First-principles data

Crystal, Method, Remark, "Standard deviation over sites of the reaction energy per H for filling the vacancy from H2 gas, charge state 0 empty and +1 filled, Fermi level at the CBM [eV]", "Standard deviation over sites of the reaction energy per H for filling the vacancy from H2 gas, charge state +2 empty and +1 filled, Fermi level at the CBM [eV]"
oxygen vacancy occupied by one hydrogen atom in low-density amorphous InGaZnO4 (ρ = 5.53 g/cm³), HSE06 (relaxed in HSE06), a learned potential made the glass; not checked against measurements, 0.40, 0.43